| compound | space group | method | energy of formation [eV/atom] | experiment |
|---|---|---|---|---|
| Ti2CoNi9 | #123 | DFT-r2SCAN | -0.28 | - |
| Ni3CuZn2 | #123 | DFT-r2SCAN | -0.14 | - |
| SrCoIrO6 | P312 | r2SCAN+U | -1.46 | - |
| NaMoO2(AsO4) | #29 | DFT-r2SCAN | -1.84 | - |
| RbK2PuO5 | Immm | r2SCAN+U | -2.25 | - |
| Ca2CuAl7 | #115 | DFT-r2SCAN | -0.24 | - |
| κ-Zr9Mo4Co | - | DFT-r2SCAN | -0.10 | - |
| Zn3AsIBr2 | #6 | r2SCAN+rVV10 | -0.65 | - |
| GdFeON | Pca21 | DFT-r2SCAN | -1.82 | - |
| Cu3P4S3Br3 | #62 | DFT-r2SCAN | -0.33 | - |
| Y6SnSe4 | Cmcm | r2SCAN+rVV10 | -1.69 | - |
| PmRhH6 | R-3m | DFT-r2SCAN | -0.48 | - |
| La6NSe3S2 | #12 | r2SCAN+rVV10 | -2.21 | - |
| Rb3OsH7 | P42/mnm | DFT-r2SCAN | -0.33 | - |
| NiPtTe2 | #160 | r2SCAN+rVV10 | -0.24 | - |
| Cu3(PO4)2 | #14 | DFT-r2SCAN | -1.63 | Cu3(PO4)2 (P-1): formation enthalpy -1.779 eV/atom (298 K) |